{"formula": "C3 Ge1 Hf3 Sn1", "sg": "Amm2", "xc": "HSE06", "formation energy [eV/atom]": 0.27}
{"formula": "ordered Hg0.6Zn0.4S0.2Te0.8", "sg": "Cm", "xc": "PBEsol", "formation energy [eV/atom]": -0.26}
{"formula": "Nb5W", "sg": "C2/m", "xc": "PET-MAD-S 1.6 (machine-learned potential)", "formation energy [eV/atom]": -0.01}
{"formula": "Zr-Fe-Rh compound Zr3FeRh2", "sg": "P4/mmm", "xc": "vdW-DF2", "remark": "doubtful: it includes the strain energy of another functional's geometry", "formation energy [eV/atom]": -0.52}